Simulation summary

AlCaB3O7 (Cmme, orthorhombic), neutral missing O atom (site 2 of 3), simulation box of 48 atoms | DFT (LDA) | theoretical widest band gap in the vicinity of the Fermi level: 3.157 eV | theoretical energy gap between occupied and unoccupied states: 3.157 eV
H2CuSeO5 (P-1, triclinic) | vdW-DF-cx+U | max. atomic spin moment m_s: 0.746 μ_B